| Formula | Symmetry | System | Functional | Remark | Surface formation energy [J/m2] |
|---|---|---|---|---|---|
| NdAgCl4 | I41/a | (112) surface | r2SCAN+rVV10 | perhaps lowered by a distortion | 0.37 |
| Zr36Ni11BiN12 (zirconium nickel bismuth nitride) | Pm | (1 0 -1) surface, without spin polarization | r2SCAN meta-GGA | - | 1.64 |
| Zr7Rh3B16 (zirconium rhodium boride) | R-3m | (0001) surface | r2SCAN meta-GGA | - | 1.87 |
| Ca5Zn3Ge4O16 | P-1 | (112) surface | r2SCAN meta-GGA | - | 1.10 |
| Li7GaNb8O16 (lithium gallium niobium oxide) | P-3m1 | (0001) surface | r2SCAN meta-GGA | may be polar | 1.11 |
| SmNiSn intermetallic | Pnma | (2 0 1) surface, without spin polarization | r2SCAN meta-GGA | - | 1.21 |
| RhTa7Nb7ReO40(1 1 0) surface | Cm | - | r2SCAN meta-GGA | may be polar | 1.00 |
| MgTi6Ru7 | R-3 | (14-50) surface | r2SCAN meta-GGA | - | 2.69 |
| Cu2ScO4 (copper scandium oxide) | C2/c | (0 1 1) surface | r2SCAN+U | - | 1.49 |
| Ga5Al3SiO14(2 0 -1) surface | Cm | - | r2SCAN meta-GGA | - | 1.20 |
| Mn2Pd6B (manganese palladium boride) | Fm-3m | (3 3 1) surface | r2SCAN meta-GGA | - | 1.76 |
| Na2TlHf6N9 (sodium thallium hafnium nitride) | P-31m | (0001) surface | DFT (PBEsol) | may be polar | 1.38 |